Computed values

PtAl4Si [R-3m, rhombohedral] by v2-sregTM -> density of states within about 0.4 eV of the Fermi level 0.327 states/eV per atom
LaRhAsO [P4/nmm], neutral As vacancy, 32-atom cell by PBEsol -> density of states within about 0.4 eV of the Fermi level 0.355 states/eV per atom